First-principles data

| crystal | space group | method | remark | ΔE_mix vs. P6̄2m Pd₂Ag₇ and P6̄2m Pt₂Ag₇ [meV atom⁻¹] |
|---|---|---|---|---|
| hexagonal PdPtAg₇ | P6̄ | LAK | doubtful: it includes the strain energy of another functional's geometry | -0.549 |